Formula	System	Method	Remark	Result
Si₃₀C₁₀O₅₅H₃₀ supercell representing OSG (SiCOH) with 1 terminal methyl per 3 Si	one Xe atom, at one supercell's bottleneck, with a closest Xe–H contact of 2.77 Å and its centre 0.87 Å from the nearest atom of the empty host	rev-vdW-DF2 on r2SCAN+rVV10 geometries	not checked against measurements; the glass is a bond-switching model	energy barrier for permeation from the gas phase to the highest saddle point on the most favourable path through the glass 0.89 eV; diffusion barrier (highest point on the lowest-barrier path through the glass, relative to the lowest-energy site) 1.30 eV
Ru(0001), with a quarter layer of O in hcp hollows (2×2)	Al atom (in C3H9AlN; bonded to N, and to O and 2 Ru of the surface) of reacted AlH3(NMe3) (split into C3H11AlN (on O and Ru) and H (on Ru)), coverage 0.99 per nm²	r2SCAN on r2SCAN+rVV10 geometries	other products may be lower	initial-state Bader charge of Al (no core hole) 2.31 e; q_Bader(Al) with the core hole (hole charge included) 1.97 e; extra electrons in the adsorbate's Bader volumes with the core hole relative to the ground state (overestimate of charge transfer) 1.26
cation–anion codoped Pca2₁ ZrO₂ (Gd on 3.12% of cation sites, F on 1.56% of anion sites)	cell relaxed to zero stress, single Zr₃₁GdO₆₃F SQS, all units switched together through Pbcm, oxygen penetrating the cation planes	PBEsol	not checked against measurements	polarization switching barrier 132.7 meV per formula unit; ΔE between final and initial polarization states, E_final − E_initial, with dopants kept on their original sites -0.1 meV per formula unit; c-axis spontaneous polarization, half the polarization change on switching 65.3 μC cm⁻²
a free-standing (100) film of 6 cation layers cut from polar orthorhombic (Pca21) Hf0.5Zr0.5O2	polar axis c, Hf and Zr in alternate planes, with 1 × (O replaced by NH) on each face per 26 Å² cell	r2SCAN+rVV10	not checked against measurements; sensitive to the arrangement of H; the k-mesh can miss a band edge	surface ionization energy at the positive end of the polarization 5.54 eV; ionization potential of the negatively polarized surface 5.75 eV; depth of the conduction band minimum below the vacuum level of the positive polar face 2.52 eV; χ (P⁻ surface) 2.73 eV; calculated band gap (counting any surface states) 3.02 eV